Calculated properties

Within r2SCAN, Cl trapped at a vacancy of B in TaB2 (P6/mmm) (Cl next to 1 B, including the vacancy's formation, Cl taken from Cl2 gas, removed B referred to the pure element) (remark: not checked against measurements; the real crystal is probably full of vacancies, unlike this ideal one) is found to have a solution energy (without zero-point energy) of 8.14 eV and a solution energy (with zero-point energy) of 8.18 eV. O_{i} in CoSi2 (Fm-3m) (preferred site, O from H2O with H2 evolution) was studied in r2SCAN+rVV10 on rescaled r2SCAN geometries (remark: not checked against measurements), where its solution energy (without zero-point energy) equals 1.36 eV and its solution energy (with zero-point energy from r2SCAN) equals 1.13 eV. Within RPBE on r2SCAN geometries, Ge_{Ta} in TiTaN2 (I41/amd) (alloy with ordered site occupancies) (remark: not checked against measurements) is found to have a solution energy (against bulk Ge and bulk Ta) of 3.73 eV. Within PBEsol on r2SCAN geometries, an added Sb atom in a-Si3N4 (+2 charge state, Fermi level at the middle of the gap, averaged over supercells using the most stable site in each) (remark: not checked against measurements; a learned potential made the glass; the guest binds to a flaw of the glass in some cells; this method may prefer other sites) is found to have a solution energy (against a free Sb atom) of 0.40 eV. Within optB86b-vdW on r2SCAN geometries, Mo on Ni's site in Ni2Si (Pnma) (the lowest of the inequivalent sites) (remark: not checked against measurements) is found to have a solution energy (against bulk Mo and bulk Ni) of 0.93 eV. Within r2SCAN+rVV10 on r2SCAN geometries, an added Sr atom in a-AlN (+2 charge state, Fermi level at the middle of the gap, averaged over supercells using the most stable site in each) (remark: not checked against measurements; a learned potential made the glass; the glass settled further in some cells) is found to have a solution energy (against bulk Sr) of -0.10 eV and a solution energy (against a free Sr atom) of -2.08 eV. an added Ta atom in a-TaN (starting positions at the largest voids, after relaxation, mean over sites) was studied in PBEsol on r2SCAN geometries (remark: not checked against measurements; a learned potential made the glass; an estimate, as the glass settled further at some sites), where its solution energy (against bulk Ta) equals -0.05 eV. an added Ni atom in a-Ta2O5 (q = 0, average of the lowest-energy sites of the cells) was studied in HSE06 on r2SCAN geometries (remark: not checked against measurements; a learned potential made the glass), where its solution energy (against a free Ni atom) equals -1.95 eV. Ir_{P} in MoP (P-6m2) (Δμi ≤ 0 and vacancy E_f ≥ 0 as the only bounds on the rich limits, no limits from other compounds) was studied in r2SCAN (remark: not checked against measurements), where its solution energy (Mo-rich, Ir from bulk Ir) equals 2.59 eV and its solution energy (P-rich, Ir from bulk Ir) equals 4.01 eV. Within HSE06 on r2SCAN geometries, an extra Co atom in amorphous TeO2 (charge +3, Fermi level at mid-gap, mean over cells' lowest sites) (remark: not checked against measurements; a learned potential made the glass) is found to have a solution energy (against a free Co atom) of -3.45 eV. Within RPBE on r2SCAN geometries, Be_{Al} in TiAl3 (I4/mmm) (most favorable crystallographically distinct site, rich conditions limited only by the pure elements or spontaneous vacancies, no other intermetallics or compounds included) (remark: not checked against measurements) is found to have a solution energy (Ti-rich, Be from bulk Be) of 0.40 eV and a solution energy (Al-rich, Be from bulk Be) of 0.92 eV. One Kr atom in a-Si:H supercell of composition H12Si108 (hydrogen atomic fraction 10%) (site of lowest insertion energy in one supercell, nearest atom of the unperturbed glass 2.32 Å from its center, tightest contact Kr–H 2.53 Å) was studied in r2SCAN on r2SCAN+rVV10 geometries (remark: not checked against measurements; a learned potential made the glass), where its solution energy (from the free gas, negative if bound) equals 0.47 eV. Within optB86b-vdW on r2SCAN geometries, Si_{i} in Mo2C (Pbcn) (remark: not checked against measurements) is found to have a solution energy (against bulk Si) of 3.51 eV. Y_{Ta} in TaN (P-6m2) (Δμi ≤ 0 and vacancy E_f ≥ 0 as the only bounds on the rich limits, no limits from other compounds) was studied in r2SCAN (remark: not checked against measurements), where its solution energy (Ta-rich, Y from bulk Y) equals 1.69 eV and its solution energy (N-rich, Y from bulk Y) equals -0.97 eV. Rh_{N} in Ta5N6 (P63/mcm) was studied in optB86b-vdW on r2SCAN geometries (remark: not checked against measurements), where its solution energy (against bulk Rh and N2) equals 3.66 eV. Within PBEsol on r2SCAN geometries, Nb_{i} in VN (P-6m2) (remark: not checked against measurements; it pushes an atom of V off its site) is found to have a solution energy (against bulk Nb) of 9.96 eV.